Q: What does r²SCAN give for neutral v_Ti (site 2 of 3) in Ti10Si7 [P-31m, no. 162] (34-atom cell)?
A: The avg. 1NN radial relaxation around the defect (+ outward, − inward) is -0.022 Å and the maximum host-atom displacement is 0.151 Å.

Task: estimate the r²SCAN result for neutral v_S in AlPSSe3 [P1, no. 1] (36-atom cell, from the pure elements).
Answer: formation energy 1.9 eV

Task: estimate the r²SCAN result for CaAg2GeS4 [I222, no. 23].
Answer: V/N 22 A^3/atom

Task: estimate the LDA result for Ca3Ta3WN7Cl [R3m, no. 160] (far pair) (remark: doubtful: it includes the strain energy of another functional's geometry).
Answer: defect–defect interaction energy (negative if attractive) 0.061 eV

Q: What does LDA give for CsTl2NbTeSe3 [Cm, no. 8]?
A: The calculated bandgap energy is 1.5 eV.

Q: What does GGA-PBEsol give for the (11-20) surface of V6Mo [R-3] (11.1 Å film)?
A: The γ_surf is 3.1 J/m2.

Q: What does HSE06 give for ZrNb3Ta2Au4 [Amm2]?
A: The V/N is 18 A^3/atom.

Task: estimate the HSE06 result for N substituting for O (site 3 of 3) in K2LiBO3 [P1] (1 in 18).
Answer: substitution energy E_sub 5.1 eV

Task: estimate the r2SCAN+D4 result for the (11-20) facet of ordered Hg0.6Zn0.4Te [R3m, no. 160] (9.0 Å film).
Answer: γ_surf 0.3 J/m2

Task: estimate the r²SCAN result for AgCuO2 [P21/c] (remark: doubtful: the gap is so narrow that the bands may be crossed or inverted).
Answer: calculated direct gap Eg,dir 0.434 eV

Task: estimate the HSE06 result for Ge_Sn in SnS2 [Fd-3m, no. 227] (1 in 16).
Answer: calculated largest gap near EF 2.015 eV and calculated ε(lowest unoccupied) − ε(highest occupied) 2.015 eV
Measurements on SnS2 (P-3m1) find a band gap of 2.28 eV (single crystal, p-type, halogen-free vapor transport, 5% excess sulfur).

Task: estimate the PET-OMat-S+D3(BJ) (machine-learned potential) result for neutral Xe_i in α-Bi2SeO5 [Aem2, no. 39] (32-atom cell, from the pure elements).
Answer: formation energy 3.4 eV